Simulation summary

ScGaN2 [P4/mmm] (on the lattice of ScInN2) was studied in DFT (PBEsol), where its lowest optical phonon frequency at Γ (imaginary shown as negative) equals -163.9 cm-1.

ordered In0.5Ga0.5P0.5As0.5 [P-4m2, no. 115] was studied in DFT (PBE), where its lowest optical phonon frequency at Γ (imaginary shown as negative) equals 52.84 cm-1.

Ge3C [R3m, no. 160] was studied in GFN1-xTB (tight binding), where its lowest optical phonon frequency at Γ (imaginary shown as negative) equals 62.95 cm-1.

Within PET-OMAD-S (machine-learned potential), AlSn [P-6m2] is found to have a lowest optical phonon frequency at Γ (imaginary shown as negative) of 119.8 cm-1.

Within DFT (r2SCAN), ordered Cs0.2K0.8 [C2/m, no. 12] is found to have a lowest optical phonon frequency at Γ (imaginary shown as negative) of 19.86 cm-1.

Within DFT (PBE), antifluorite K2O is found to have a lowest optical phonon frequency at Γ (imaginary shown as negative) of 149.6 cm-1, a ⟨ε∞⟩ of 3.184, an isotropically averaged refractive index n(λ → ∞) of 1.784 and a birefringence n∥ − n⊥ relative to the optic axis of 0.000.

Within DFT (PBEsol), VFeSb [F-43m] is found to have a lowest optical phonon frequency at Γ (imaginary shown as negative) of 223.1 cm-1 and a birefringence n∥ − n⊥ relative to the optic axis of 0.000.

Within DFT (LDA), a 2D slab of MoTe2 (biaxially strained in plane by -1.2%) is found to have a lowest optical phonon frequency at Γ (imaginary shown as negative) of 119.8 cm-1.

SnHgSTe [Pmm2, no. 25] was studied in PET-OMAD-S (machine-learned potential), where its lowest optical phonon frequency at Γ (imaginary shown as negative) equals 36.60 cm-1.

MgPtO2 [R-3m, no. 166] was studied in PET-OMat-S (machine-learned potential), where its lowest optical phonon frequency at Γ (imaginary shown as negative) equals 147.1 cm-1.

Within PET-OMAD-S (machine-learned potential), BaAl2ZrO6 [R32] is found to have a lowest optical phonon frequency at Γ (imaginary shown as negative) of -249.0 cm-1.

CaBe2CS [P3m1, no. 156] (biaxially strained by +2.4% in the (0001) plane) was studied in SevenNet-l3i5 (machine-learned potential), where its lowest optical phonon frequency at Γ (imaginary shown as negative) equals 160.5 cm-1.

In2GaAl3Sb3As3 [Cm, no. 8] was studied in SevenNet-l3i5 (machine-learned potential), where its lowest optical phonon frequency at Γ (imaginary shown as negative) equals 50.51 cm-1.

SnO2 [P3_121, no. 152] was studied in DFT (LDA), where its lowest optical phonon frequency at Γ (imaginary shown as negative) equals 106.1 cm-1, its ⟨ε∞⟩ equals 4.433 and its isotropically averaged refractive index n(λ → ∞) equals 2.105. Measurements on SnO2 (rutile, P42/mnm) find an electronic permittivity of 3.92 (low temperature). Measurements on SnO2 (tetragonal, P42/mnm) find a refractive index of 1.997 (293 K).

Within DFT (r2SCAN), AlGaCO [R3m, no. 160] is found to have a lowest optical phonon frequency at Γ (imaginary shown as negative) of 152.8 cm-1.

Within DFT (LDA), SnTiS2Se2 [P2/m, no. 10] is found to have a lowest optical phonon frequency at Γ (imaginary shown as negative) of 56.17 cm-1.

PdTe2 [P-3m1, no. 164] (shear strain of +2.25% between the [1-100] and [0001] directions) was studied in PET-OMAD-S (machine-learned potential), where its lowest optical phonon frequency at Γ (imaginary shown as negative) equals 71.00 cm-1.

Within CHGNet 0.3.0 (machine-learned potential), SnSi7 [Amm2] (+1% biaxial strain in the (001) plane) is found to have a lowest optical phonon frequency at Γ (imaginary shown as negative) of 40.92 cm-1.

LuF3 [P-3m1, no. 164] (-3.6% uniaxial strain parallel to [0001]) was studied in SevenNet-0 (machine-learned potential), where its lowest optical phonon frequency at Γ (imaginary shown as negative) equals 72.92 cm-1.

Within DFT (PBE), Ga3AlAs4 [Amm2] (at 6 GPa) is found to have a lowest optical phonon frequency at Γ (imaginary shown as negative) of 50.31 cm-1.

BaSrCdO3 [Imm2] was studied in CHGNet 0.3.0 (machine-learned potential), where its lowest optical phonon frequency at Γ (imaginary shown as negative) equals -113.4 cm-1.

Within PET-OMat-S (machine-learned potential), IrRuGeSi [Pmn2_1, no. 31] is found to have a lowest optical phonon frequency at Γ (imaginary shown as negative) of 88.90 cm-1.

Ta3SbS10 [Pmm2, no. 25] was studied in SevenNet-l3i5 (machine-learned potential) (remark: doubtful: it relaxed to a cell whose proportions differ from the given one's by over 8%), where its lowest optical phonon frequency at Γ (imaginary shown as negative) equals -175.1 cm-1.

Within PBEsol+D3(BJ), GaBPSb [R3m, no. 160] is found to have a lowest optical phonon frequency at Γ (imaginary shown as negative) of 80.66 cm-1.